Calculated properties

HSE06 hybrid DFT gives the point defect H_{i} in zinc blende GeSi [No. 216] (ordered alloy, total magnetic moment 1 μB for q = 0 and 0 μB for q = -1) (remark: one charge is never the lowest (negative U); such values missed their lab check) a relaxation energy (charge 0, from the geometry of charge -1) of 0.11 eV, a Huang Rhys factor (charge 0, from the geometry of charge -1) of 6.0, an effective phonon energy (charge 0, along the 0/-1 configuration coordinate) of 17 meV, a relaxation energy (charge -1, from the geometry of charge 0) of 0.13 eV, a Huang Rhys factor (charge -1, from the geometry of charge 0) of 6.8 and an effective phonon energy (charge -1, along the 0/-1 configuration coordinate) of 19 meV.